Task: estimate the r2SCAN result for Ca on Al's site next to Si on Al's site in wurtzite AlN [P63mc] (in its lowest form at each charge) (remark: the spin is unsure; the pair may not be bound; one charge would lose its carrier to a band; not checked against measurements).
Answer: transition level above valence band (+2/+1) -0.37 eV, pressure coefficient of the transition level's height above the valence band (+2/+1) -5 meV/GPa and pressure coefficient of the transition level's depth below the conduction band (+2/+1) 47 meV/GPa